First-principles data

DFT (r2SCAN) gives a neutral rubidium vacancy (site 1 of 3) in monoclinic ordered Cs₀.₅Rb₁.₅CdSn (Pm, #6) (calculated in a cell of 32 atoms) an average displacement of first-nearest-neighbor atoms away from the defect site of -0.058 Å and a maximum atomic displacement in the host lattice of 0.590 Å.
DFT (PBEsol) predicts that Sc4CNSeS (P2/m) has a N(E) within ~0.4 eV of EF of 0.261 states/eV per atom and a ΔE_mix vs. P2/m Sc₄CNSe₂ and P2/m Sc₄CNS₂ of 10.23 meV per atom.